DFT results

At the hybrid DFT (HSE06) level, interstitial F in zinc-blende AlAs (F-43m) (charge -1) shows an on-site spring constant k_min of fluorine in the most compliant direction of 3.5 eV/Å², a middle eigenvalue of the on-site force-constant matrix of F of 5.7 eV/Å² and a largest eigenvalue of the on-site force-constant matrix of F of 5.8 eV/Å².